Relaxed structures from a DFT study of interstitial C near the interface of SiO2 on the polar faces of 4H-SiC (model 3)

They can include metastable forms and reference structures, such as a clean host or a free molecule. Learned potentials proposed many of the starting structures, and made any amorphous part.

A periodic cell (C92H8O62Si119), relaxed in r2SCAN:
281
Lattice="11.0972 0 0 -0.4268 11.089 0 -0.2774 0.1456 26.3739" pbc="T T T"
C 4.136 4.502 0.64
C 3.28 7.48 0.576
C 0.041 0.054 0.731
C 8.033 0.788 0.657
C 5.031 1.527 0.691
C 1.965 2.187 0.739
C 10.134 3.014 0.713
C 7.133 3.763 0.67
C 1.162 5.224 0.739
C 5.508 9.644 0.661
C 9.303 5.967 0.781
C 6.321 6.709 0.755
C 0.337 8.173 0.777
C 8.514 8.985 0.811
C 2.418 10.41 0.824
Si 3.721 2.753 1.236
Si 9.775 1.264 1.258
Si 6.74 2.026 1.301
Si 0.731 3.5 1.322
Si 8.852 4.242 1.306
Si 5.86 4.985 1.312
Si 2.87 5.742 1.271
Si 8.037 7.205 1.334
Si 5.018 7.94 1.289
Si 4.191 10.885 1.269
Si -0.099 6.457 1.357
Si 2.034 8.657 1.357
Si 10.235 9.448 1.394
Si 7.176 10.184 1.355
Si 1.629 0.545 1.604
C 9.736 1.278 3.185
C 6.734 2.023 3.189
C 3.729 2.761 3.161
C 0.754 3.5 3.216
C 8.861 4.239 3.202
C 5.87 4.984 3.196
C 2.89 5.735 3.178
C -0.09 6.462 3.241
C 8.025 7.219 3.22
C 5.016 7.943 3.187
C 2.046 8.667 3.247
C 7.171 10.165 3.227
C 4.174 10.889 3.186
C 10.184 9.428 3.271
C 1.621 0.545 3.395
Si 6.307 0.299 3.837
Si 8.447 2.511 3.825
Si 5.445 3.258 3.813
Si 2.465 4.003 3.82
Si 10.573 4.738 3.848
Si 7.587 5.478 3.831
Si 4.591 6.219 3.826
Si 6.731 8.434 3.837
Si 3.749 9.17 3.849
Si 3.35 1.049 3.875
Si 0.318 1.795 3.893
Si 1.617 6.948 3.864
Si 9.734 7.699 3.869
Si 0.775 9.888 3.932
Si 8.886 10.655 3.859
C 6.31 0.298 5.73
C 8.448 2.516 5.724
C 5.452 3.26 5.712
C 2.472 4.004 5.724
C 10.583 4.743 5.744
C 7.59 5.48 5.726
C 4.597 6.221 5.722
C 6.732 8.431 5.732
C 3.749 9.177 5.745
C 3.338 1.048 5.761
C 0.331 1.791 5.774
C 1.62 6.955 5.756
C 9.73 7.699 5.761
C 0.771 9.905 5.806
C 8.879 10.652 5.752
Si 6.735 2.026 6.34
Si 8.876 4.247 6.349
Si 5.877 4.988 6.341
Si 1.621 0.557 6.396
Si 9.724 1.289 6.373
Si 3.751 2.777 6.36
Si 0.768 3.518 6.377
Si 2.897 5.725 6.368
Si -0.085 6.469 6.381
Si 8.019 7.205 6.36
Si 5.024 7.941 6.363
Si 2.051 8.674 6.402
Si 10.154 9.419 6.403
Si 7.167 10.153 6.36
Si 4.181 10.898 6.373
C 9.73 1.286 8.25
C 6.734 2.025 8.222
C 3.745 2.778 8.241
C 8.885 4.255 8.23
C 5.875 4.992 8.227
C 8.026 7.209 8.244
C 7.17 10.147 8.247
C 1.618 0.559 8.29
C 0.775 3.519 8.267
C 2.895 5.729 8.259
C -0.078 6.48 8.273
C 5.022 7.94 8.252
C 2.047 8.68 8.291
C 10.157 9.425 8.295
C 4.175 10.898 8.254
Si 7.17 3.76 8.825
Si -0.095 0.063 8.925
Si 8.022 0.789 8.853
Si 5.016 1.544 8.861
Si 2.054 2.288 8.913
Si 10.16 3.01 8.868
Si 4.165 4.494 8.881
Si 1.193 5.245 8.909
Si 9.311 5.987 8.877
Si 6.321 6.719 8.861
Si 3.319 7.444 8.916
Si 0.341 8.201 8.94
Si 8.456 8.922 8.914
Si 5.458 9.666 8.874
Si 2.47 10.407 8.91
C 8.018 0.781 10.724
C 5.008 1.547 10.743
C 10.163 3.003 10.748
C 7.176 3.766 10.687
C 6.33 6.725 10.74
C -0.1 0.073 10.837
C 2.059 2.294 10.824
C 4.158 4.495 10.776
C 1.189 5.249 10.81
C 9.329 5.995 10.764
C 3.312 7.44 10.826
C 8.467 8.915 10.83
C 5.457 9.665 10.757
C 2.469 10.412 10.804
C 0.348 8.217 10.861
Si 6.736 2.035 11.269
Si 8.893 4.257 11.304
Si 5.888 4.994 11.297
Si 1.623 0.564 11.438
Si 9.682 1.304 11.419
Si 0.755 3.523 11.411
Si 8.034 7.171 11.437
Si 5.038 7.937 11.377
Si 7.168 10.152 11.379
Si 4.185 10.907 11.378
Si 3.774 2.785 11.466
Si 2.886 5.708 11.472
Si -0.073 6.487 11.464
Si 2.061 8.703 11.488
Si 10.161 9.446 11.513
C 6.732 2.021 13.076
C 8.921 4.273 13.125
C 5.872 5.002 13.112
C 5.043 7.915 13.245
C 1.626 0.592 13.32
C 9.631 1.318 13.342
C 0.728 3.527 13.293
C 7.157 10.136 13.254
C 4.207 10.909 13.257
C 2.887 5.685 13.437
C -0.047 6.498 13.386
C 8.035 7.131 13.373
C 2.093 8.729 13.426
C 3.808 2.788 13.456
C 10.167 9.473 13.48
Si 6.34 0.361 13.756
Si 0.262 1.799 13.837
Si 8.3 2.672 13.847
Si 4.657 6.175 13.831
Si 6.75 8.385 13.844
Si 3.376 1.03 13.931
Si 5.662 3.317 13.882
Si 10.531 4.767 13.883
Si 7.55 5.282 13.877
Si 3.863 9.194 13.936
Si 1.672 6.999 14.04
Si 9.729 7.696 14.021
Si 8.795 10.685 13.992
Si 2.405 3.918 14.052
Si 0.821 9.998 14.07
C 7.18 3.742 15.098
O 6.47 0.613 15.37
O 0.135 1.826 15.448
O 4.946 6.063 15.432
O 10.227 4.816 15.512
H 9.718 7.662 15.505
O 6.697 8.343 15.473
O 3.437 0.817 15.557
O 4.219 9.241 15.565
O 8.477 10.728 15.63
O 2.063 3.617 15.685
O 1.808 7.16 15.682
O 1.034 10.218 15.72
H 7.203 3.74 16.182
Si 7.134 11.171 16.439
Si 1.039 2.608 16.534
Si 5.534 8.873 16.473
Si 2.415 0.132 16.617
Si 4.819 6.194 17.018
Si 10.548 4.813 17.094
Si 1.943 6.646 17.215
O 6.299 10.05 17.277
O 1.725 1.41 17.354
O 3.314 5.827 17.423
O 7.929 1.253 17.471
O -0.031 3.341 17.496
O 0.685 5.732 17.485
O 5.132 7.706 17.501
O 5.91 5.222 17.701
O 2.695 10.501 17.875
O 9.361 5.407 18.024
O 1.884 7.708 18.431
O 4.287 3.762 18.939
Si 7.559 1.674 18.964
O 6.942 3.17 18.962
Si 5.841 4.319 19.024
O 10.544 7.472 19.441
Si 9.64 6.124 19.469
Si 2.507 10.361 19.482
C 3.313 3.181 19.562
O 6.483 0.684 19.678
Si 0.944 8.024 19.722
O 8.927 1.673 19.822
O 1.089 9.635 19.832
O 3.775 9.436 19.909
O 8.194 6.563 20.023
O 2.917 0.64 20.345
O 10.392 5.008 20.387
O 5.964 5.21 20.354
O 5.945 7.873 20.459
Si 6.787 6.543 20.797
Si 3.574 1.987 20.987
Si 4.77 8.838 21.025
O 1.431 7.427 21.158
Si 6.211 0.567 21.291
Si 8.985 1.666 21.431
O 4.979 1.524 21.682
O 5.496 10.12 21.723
Si 10.3 4.427 21.89
O 10.09 0.631 21.983
O 7.545 1.159 21.996
O 9.329 3.141 21.957
O 3.895 7.923 22.027
O 2.777 2.758 22.177
O 2.811 5.495 22.158
Si 2.53 7.096 22.3
O 7.07 6.415 22.383
O 0.611 4.104 22.586
Si 2.209 4.129 22.809
O 9.587 5.566 22.762
O 8.757 9.611 23.251
Si 8.215 6.005 23.44
Si 9.503 11.039 23.433
O 2.061 7.501 23.839
O -0.121 11.027 24.096
O 8.655 7.269 24.325
O 2.607 4.221 24.39
Si 8.061 8.738 24.423
O 9.024 0.809 24.45
O 7.698 4.928 24.493
O 6.455 8.627 24.512
O 5.226 4.055 24.628
O 7.164 2.433 24.651
O 3.962 9.091 24.661
O 5.945 11.109 24.656
O 4.134 6.383 24.776
Si 3.195 7.699 25.038
Si 7.59 0.987 25.177
Si 6.727 3.861 25.194
Si 3.912 4.814 25.165
Si 5.379 9.674 25.178
Si 0.828 0.39 25.549
O 1.372 1.962 25.693
O 8.549 9.439 25.786
O 1.751 10.544 25.771
H 4.756 1.659 25.966
H 9.89 3.184 25.988
H 0.84 5.367 26.014
H 6.064 6.846 26.035
H 9.062 6.131 26.066
H 0.056 8.329 26.053

A periodic cell (C92H8O62Si119, charge +1, net moment 1 μB), relaxed in r2SCAN:
281
Lattice="11.0972 0 0 -0.4268 11.089 0 -0.2774 0.1456 26.3739" pbc="T T T"
C 4.137 4.499 0.638
C 3.28 7.479 0.584
C 0.041 0.051 0.736
C 8.033 0.786 0.663
C 5.033 1.525 0.696
C 1.966 2.185 0.743
C 10.135 3.011 0.718
C 7.137 3.761 0.674
C 1.163 5.221 0.742
C 5.51 9.641 0.666
C 9.305 5.965 0.786
C 6.322 6.708 0.756
C 0.337 8.171 0.783
C 8.514 8.985 0.818
C 2.419 10.408 0.828
Si 3.722 2.749 1.243
Si 9.776 1.263 1.266
Si 6.74 2.024 1.31
Si 0.732 3.497 1.329
Si 8.856 4.241 1.316
Si 5.863 4.984 1.318
Si 2.869 5.74 1.277
Si 8.039 7.203 1.34
Si 5.02 7.938 1.298
Si 4.191 10.883 1.277
Si -0.098 6.455 1.365
Si 2.033 8.657 1.367
Si 10.236 9.445 1.402
Si 7.176 10.183 1.366
Si 1.631 0.544 1.611
C 9.737 1.276 3.19
C 6.735 2.021 3.195
C 3.73 2.76 3.165
C 0.755 3.498 3.221
C 8.863 4.237 3.209
C 5.871 4.982 3.198
C 2.892 5.732 3.18
C -0.089 6.46 3.247
C 8.026 7.217 3.224
C 5.018 7.941 3.192
C 7.171 10.163 3.235
C 4.176 10.887 3.191
C 2.047 8.666 3.253
C 10.185 9.426 3.276
C 1.622 0.543 3.4
Si 6.308 0.298 3.844
Si 8.449 2.51 3.832
Si 5.446 3.256 3.819
Si 2.466 4.001 3.826
Si 7.589 5.476 3.837
Si 4.593 6.216 3.832
Si 6.732 8.432 3.844
Si 3.352 1.047 3.881
Si 0.319 1.793 3.899
Si 10.574 4.736 3.855
Si 1.618 6.945 3.87
Si 9.735 7.697 3.875
Si 3.751 9.169 3.856
Si 0.776 9.886 3.939
Si 8.888 10.653 3.866
C 6.312 0.296 5.737
C 8.449 2.514 5.73
C 5.454 3.258 5.717
C 2.473 4.002 5.729
C 10.585 4.741 5.749
C 7.591 5.478 5.731
C 4.598 6.219 5.727
C 6.733 8.429 5.738
C 3.34 1.046 5.766
C 0.333 1.789 5.779
C 1.622 6.953 5.761
C 9.732 7.697 5.766
C 3.751 9.175 5.751
C 0.773 9.903 5.812
C 8.881 10.649 5.758
Si 6.736 2.025 6.346
Si 5.879 4.987 6.346
Si 1.623 0.555 6.401
Si 9.726 1.287 6.379
Si 3.753 2.776 6.364
Si 0.77 3.515 6.381
Si 8.877 4.246 6.354
Si 2.899 5.723 6.373
Si -0.084 6.466 6.386
Si 8.02 7.203 6.366
Si 5.026 7.938 6.368
Si 2.053 8.671 6.407
Si 10.155 9.417 6.408
Si 7.169 10.15 6.365
Si 4.183 10.896 6.379
C 6.736 2.024 8.228
C 3.747 2.776 8.247
C 8.887 4.253 8.237
C 5.877 4.99 8.234
C 1.62 0.556 8.296
C 9.732 1.284 8.256
C 0.777 3.516 8.272
C 2.897 5.727 8.265
C -0.076 6.478 8.279
C 8.028 7.207 8.251
C 5.024 7.938 8.258
C 2.05 8.677 8.297
C 10.16 9.422 8.301
C 7.172 10.144 8.254
C 4.176 10.896 8.261
Si 7.172 3.759 8.831
Si -0.092 0.061 8.927
Si 8.024 0.787 8.856
Si 5.018 1.542 8.865
Si 2.056 2.285 8.916
Si 10.162 3.008 8.872
Si 4.168 4.492 8.884
Si 1.195 5.242 8.911
Si 9.314 5.985 8.882
Si 6.323 6.717 8.867
Si 3.321 7.442 8.919
Si 0.344 8.199 8.943
Si 8.458 8.92 8.918
Si 5.46 9.664 8.879
Si 2.473 10.404 8.914
C 8.019 0.778 10.729
C 5.01 1.545 10.749
C 7.179 3.765 10.695
C 6.332 6.724 10.748
C -0.097 0.07 10.841
C 2.061 2.291 10.828
C 10.165 3.001 10.753
C 4.162 4.493 10.781
C 1.191 5.246 10.815
C 9.333 5.993 10.772
C 3.314 7.438 10.833
C 8.47 8.913 10.836
C 5.459 9.663 10.764
C 2.472 10.407 10.812
C 0.352 8.214 10.868
Si 6.738 2.033 11.272
Si 8.897 4.256 11.308
Si 5.891 4.993 11.304
Si 1.626 0.56 11.438
Si 9.683 1.301 11.417
Si 0.757 3.519 11.41
Si 8.037 7.17 11.441
Si 5.04 7.935 11.382
Si 7.17 10.149 11.382
Si 4.188 10.905 11.381
Si 3.777 2.784 11.465
Si 2.888 5.705 11.469
Si -0.069 6.485 11.467
Si 2.063 8.698 11.494
Si 10.165 9.443 11.514
C 6.734 2.02 13.082
C 8.926 4.271 13.133
C 5.874 5.003 13.125
C 1.63 0.589 13.325
C 9.632 1.314 13.344
C 0.73 3.521 13.297
C 5.044 7.915 13.256
C 7.159 10.132 13.261
C 4.21 10.909 13.264
C 2.889 5.681 13.434
C -0.04 6.496 13.398
C 8.039 7.129 13.383
C 2.096 8.724 13.446
C 3.811 2.788 13.46
C 10.173 9.469 13.483
Si 6.345 0.36 13.758
Si 0.263 1.792 13.829
Si 8.303 2.668 13.847
Si 4.652 6.175 13.829
Si 6.753 8.382 13.85
Si 3.38 1.032 13.927
Si 5.665 3.315 13.886
Si 10.537 4.765 13.882
Si 7.555 5.282 13.882
Si 3.866 9.195 13.942
Si 2.408 3.918 14.044
Si 1.68 6.989 14.048
Si 9.734 7.695 14.027
Si 8.802 10.678 13.986
Si 0.823 9.996 14.073
C 7.185 3.739 15.105
O 6.482 0.61 15.377
O 0.135 1.808 15.446
O 4.891 6.064 15.447
O 10.254 4.817 15.521
H 9.727 7.664 15.512
O 6.692 8.335 15.485
O 3.44 0.836 15.562
O 4.218 9.256 15.577
O 8.495 10.708 15.629
O 2.059 3.627 15.69
O 1.849 7.107 15.707
O 1.035 10.228 15.733
H 7.22 3.729 16.188
Si 7.155 11.162 16.428
Si 1.03 2.609 16.511
Si 5.536 8.889 16.475
Si 2.412 0.152 16.607
Si 4.815 6.219 17.023
Si 10.558 4.808 17.098
Si 1.958 6.617 17.242
O 6.314 10.056 17.287
O 7.98 1.254 17.449
O 1.742 1.442 17.364
O -0.024 3.331 17.505
O 0.706 5.701 17.539
O 3.34 5.795 17.524
O 5.112 7.727 17.512
O 5.933 5.254 17.69
O 2.695 10.538 17.883
O 9.362 5.401 18.021
O 1.887 7.698 18.447
Si 7.638 1.688 18.934
O 7.061 3.215 18.934
C 4.28 3.489 18.894
Si 5.972 4.364 19.005
O 10.527 7.471 19.437
Si 9.634 6.118 19.465
Si 2.482 10.32 19.462
O 6.501 0.748 19.633
O 3.522 2.834 19.564
Si 0.923 8.015 19.721
O 8.978 1.663 19.825
O 1.057 9.63 19.81
O 3.764 9.433 19.894
O 8.184 6.545 20.023
O 5.954 5.237 20.345
O 2.863 0.585 20.402
O 10.401 5.006 20.379
O 5.955 7.905 20.492
Si 6.791 6.569 20.822
Si 4.759 8.861 21.026
Si 3.51 1.869 21.064
Si 6.236 0.606 21.237
O 1.411 7.452 21.168
Si 9.007 1.673 21.439
O 4.998 1.625 21.564
O 5.447 10.19 21.686
Si 10.291 4.448 21.892
O 10.09 0.628 21.996
O 7.538 1.198 21.971
O 2.733 2.84 22.03
O 9.337 3.153 21.956
O 3.877 7.962 22.029
O 2.8 5.535 22.141
Si 2.512 7.138 22.315
O 7.061 6.409 22.399
O 0.607 4.126 22.588
O 9.581 5.599 22.739
Si 2.198 4.186 22.804
O 8.753 9.608 23.254
Si 8.216 6.007 23.457
Si 9.501 11.034 23.452
O 2.046 7.523 23.847
O -0.12 11.032 24.101
O 8.648 7.27 24.337
O 9.01 0.815 24.442
O 2.648 4.182 24.354
Si 8.053 8.741 24.432
O 7.732 4.899 24.486
O 6.445 8.626 24.498
O 7.142 2.422 24.65
O 5.248 4.083 24.617
O 3.959 9.092 24.663
O 5.94 11.104 24.653
O 4.103 6.383 24.762
Si 3.185 7.707 25.058
Si 7.582 0.982 25.19
Si 6.739 3.856 25.205
Si 3.926 4.815 25.17
Si 5.376 9.671 25.189
Si 0.828 0.388 25.562
O 1.374 1.961 25.693
O 8.533 9.449 25.789
O 1.752 10.541 25.773
H 4.76 1.656 25.971
H 9.89 3.182 25.993
H 0.836 5.367 26.017
H 6.064 6.846 26.035
H 9.068 6.125 26.072
H 0.058 8.328 26.059

A periodic cell (C92H8O62Si119, charge +1, net moment 1 μB), relaxed in r2SCAN:
281
Lattice="11.0972 0 0 -0.4268 11.089 0 -0.2774 0.1456 26.3739" pbc="T T T"
C 4.126 4.49 0.586
C 3.268 7.483 0.584
C 0.034 0.05 0.741
C 8.03 0.783 0.666
C 5.028 1.522 0.689
C 1.956 2.181 0.743
C 10.126 3.009 0.723
C 7.14 3.761 0.674
C 1.151 5.217 0.735
C 5.507 9.64 0.67
C 9.295 5.965 0.792
C 6.309 6.705 0.752
C 0.329 8.171 0.784
C 8.505 8.979 0.814
C 2.412 10.408 0.834
Si 3.714 2.748 1.221
Si 9.768 1.26 1.268
Si 6.736 2.024 1.301
Si 0.723 3.494 1.327
Si 8.849 4.24 1.32
Si 5.85 4.977 1.294
Si 2.864 5.734 1.251
Si 8.025 7.201 1.337
Si 5.008 7.937 1.293
Si 4.186 10.881 1.272
Si -0.107 6.454 1.361
Si 2.024 8.656 1.368
Si 10.225 9.444 1.398
Si 7.17 10.18 1.364
Si 1.622 0.542 1.612
C 9.724 1.274 3.195
C 6.722 2.019 3.193
C 3.718 2.759 3.155
C 0.742 3.496 3.223
C 8.85 4.234 3.214
C 5.854 4.977 3.187
C 2.881 5.726 3.167
C -0.102 6.457 3.246
C 8.01 7.214 3.224
C 5.004 7.938 3.192
C 7.159 10.161 3.236
C 4.164 10.886 3.191
C 2.034 8.664 3.256
C 10.17 9.424 3.277
C 1.608 0.541 3.404
Si 6.295 0.296 3.841
Si 8.433 2.506 3.831
Si 5.431 3.253 3.811
Si 2.454 3.998 3.817
Si 7.571 5.472 3.83
Si 4.578 6.212 3.821
Si 6.717 8.43 3.841
Si 3.339 1.046 3.876
Si 0.305 1.791 3.898
Si 10.561 4.733 3.853
Si 1.606 6.94 3.861
Si 9.72 7.694 3.871
Si 3.737 9.167 3.852
Si 0.761 9.884 3.937
Si 8.873 10.651 3.866
C 6.293 0.293 5.739
C 8.428 2.51 5.734
C 5.435 3.254 5.717
C 2.455 3.997 5.728
C 7.57 5.473 5.73
C 4.58 6.215 5.724
C 6.715 8.428 5.739
C 3.322 1.043 5.768
C 0.312 1.785 5.783
C 10.565 4.736 5.751
C 1.605 6.948 5.758
C 9.712 7.693 5.765
C 3.734 9.173 5.751
C 0.753 9.9 5.813
C 8.86 10.647 5.762
Si 6.715 2.02 6.348
Si 5.858 4.982 6.342
Si 1.603 0.552 6.398
Si 9.704 1.283 6.379
Si 3.734 2.771 6.363
Si 0.75 3.511 6.378
Si 8.856 4.241 6.352
Si 2.881 5.718 6.366
Si -0.103 6.462 6.379
Si 8 7.199 6.36
Si 5.008 7.936 6.363
Si 2.034 8.669 6.398
Si 10.134 9.415 6.404
Si 7.147 10.149 6.367
Si 4.164 10.893 6.377
C 6.711 2.017 8.239
C 8.861 4.246 8.24
C 5.853 4.985 8.235
C 8.003 7.203 8.249
C 1.595 0.554 8.3
C 9.706 1.28 8.262
C 3.724 2.769 8.254
C 0.752 3.51 8.275
C 2.874 5.721 8.262
C -0.1 6.473 8.274
C 5.003 7.936 8.258
C 2.027 8.676 8.291
C 10.133 9.421 8.299
C 7.145 10.143 8.264
C 4.153 10.893 8.266
Si 7.144 3.752 8.834
Si 10.977 0.059 8.926
Si 8.001 0.784 8.87
Si 4.993 1.536 8.875
Si 2.03 2.282 8.918
Si 10.136 3.002 8.874
Si 4.144 4.486 8.882
Si 1.17 5.236 8.903
Si 9.287 5.98 8.873
Si 6.298 6.712 8.863
Si 3.3 7.438 8.905
Si 0.319 8.197 8.928
Si 8.43 8.915 8.914
Si 5.433 9.661 8.887
Si 2.45 10.402 8.91
C 7.144 3.755 10.702
C 6.302 6.716 10.748
C 10.968 0.068 10.847
C 7.995 0.776 10.755
C 4.98 1.538 10.772
C 2.028 2.287 10.844
C 10.134 2.994 10.763
C 4.132 4.486 10.784
C 1.162 5.24 10.81
C 9.301 5.986 10.763
C 3.291 7.434 10.814
C 0.322 8.215 10.848
C 8.435 8.908 10.834
C 5.424 9.661 10.784
C 2.444 10.406 10.812
Si 6.709 2.027 11.296
Si 8.86 4.249 11.303
Si 5.86 4.987 11.308
Si 1.593 0.551 11.435
Si 9.662 1.3 11.446
Si 0.72 3.518 11.416
Si 2.862 5.71 11.448
Si -0.1 6.487 11.438
Si 8.007 7.162 11.433
Si 5.009 7.923 11.384
Si 7.139 10.144 11.394
Si 4.149 10.902 11.409
Si 3.744 2.779 11.474
Si 2.039 8.689 11.461
Si 10.129 9.437 11.495
C 6.701 2.007 13.113
C 8.879 4.262 13.125
C 5.838 4.994 13.13
C 1.591 0.565 13.33
C 0.687 3.527 13.324
C 5.013 7.894 13.264
C 7.123 10.123 13.274
C 4.157 10.907 13.323
C 9.62 1.316 13.417
C 2.859 5.701 13.398
C -0.075 6.508 13.352
C 8.008 7.12 13.372
C 2.072 8.706 13.393
C 3.764 2.792 13.499
C 10.131 9.46 13.46
Si 6.309 0.346 13.794
Si 0.265 1.785 13.873
Si 8.269 2.671 13.879
Si 5.638 3.315 13.912
Si 10.475 4.803 13.853
Si 7.518 5.279 13.885
Si 4.619 6.153 13.858
Si 6.721 8.364 13.851
Si 3.834 9.162 13.948
Si 3.309 1.039 13.961
Si 2.38 3.982 14.004
Si 1.636 6.992 14.009
Si 9.699 7.69 14.005
Si 0.786 9.938 13.998
Si 8.762 10.661 14.011
C 7.155 3.751 15.124
O 6.432 0.561 15.415
O 0.359 1.795 15.522
O 10.104 5.017 15.466
O 4.809 5.949 15.475
H 9.709 7.688 15.488
O 6.645 8.263 15.478
O 3.209 0.903 15.643
O 4.159 9.172 15.603
O 8.443 10.647 15.649
O 2.015 3.882 15.678
O 1.765 7.149 15.656
O 1.037 10.009 15.687
H 7.161 3.749 16.209
Si 0.942 2.957 16.46
Si 5.494 8.757 16.504
Si 2.053 10.89 16.549
Si 7.097 11.085 16.47
Si 10.358 5.052 17.054
Si 4.688 6.042 17.075
Si 1.854 6.714 17.212
O -0.303 3.508 17.334
O 6.255 9.953 17.294
O 7.943 1.168 17.476
O 0.572 5.832 17.506
O 3.158 5.823 17.506
O 5.14 7.544 17.511
O 1.444 0.705 17.782
O 5.532 4.877 17.785
O 2.93 10.405 17.786
C 1.509 1.905 17.932
O 9.244 5.697 18.019
O 1.833 7.845 18.368
Si 7.647 1.664 18.965
O 7.098 3.184 18.96
Si 5.79 4.108 19.183
O 10.554 7.708 19.449
Si 2.733 10.475 19.427
Si 9.646 6.35 19.485
O 4.538 3.167 19.604
O 6.568 0.697 19.707
Si 0.981 8.213 19.715
O 9.046 1.608 19.781
O 1.291 9.817 19.82
O 3.966 9.58 19.933
O 3.199 0.92 19.97
O 8.239 6.741 20.135
O 6.062 5.207 20.325
O 10.447 5.188 20.303
O 5.938 7.849 20.581
Si 3.918 2.178 20.74
Si 6.818 6.53 20.857
O 1.439 7.596 21.143
Si 4.864 8.926 21.109
Si 6.332 0.614 21.325
Si 9.103 1.703 21.393
O 5.06 1.539 21.689
O 2.942 3.038 21.688
O 9.488 3.201 21.806
Si 10.407 4.523 21.787
O 5.657 10.172 21.79
O 10.147 0.645 22.006
O 7.644 1.286 21.987
O 2.886 5.696 22.078
O 3.856 8.153 22.089
Si 2.526 7.265 22.306
O 0.755 4.187 22.392
O 7.102 6.302 22.433
Si 2.358 4.251 22.591
O 9.685 5.595 22.735
O 8.734 9.626 23.255
Si 9.501 11.044 23.45
Si 8.304 5.963 23.453
O 2.021 7.586 23.846
O -0.127 11.004 24.116
O 2.772 4.155 24.167
O 8.675 7.264 24.317
Si 8.055 8.726 24.421
O 9.027 0.835 24.455
O 7.893 4.837 24.509
O 6.447 8.596 24.513
O 5.345 4.209 24.588
O 7.103 2.407 24.665
O 3.955 9.114 24.686
O 5.97 11.082 24.655
O 4.071 6.414 24.75
Si 3.949 4.827 25.093
Si 3.162 7.735 25.053
Si 7.591 0.98 25.189
Si 6.798 3.873 25.196
Si 5.387 9.661 25.19
Si 0.822 0.387 25.561
O 1.36 1.963 25.695
O 8.53 9.435 25.786
O 1.745 10.543 25.783
H 4.76 1.649 25.964
H 9.88 3.181 25.999
H 0.816 5.357 26.009
H 6.049 6.852 26.03
H 9.054 6.122 26.078
H 0.05 8.328 26.06
